Computed values

BN (space group F-43m), H on N's site, neutral, H relaxed off the site / DFT-PBEsol (remark: from a small supercell, whose images affect the defect strongly; rough, as a distortion around the defect is nearly unstable) / on-site force constant of H along the softest direction: 3.8 eV/Å² / on-site force constant of H along the intermediate principal axis: 3.8 eV/Å² / largest eigenvalue of the on-site force-constant matrix of H: 33.4 eV/Å²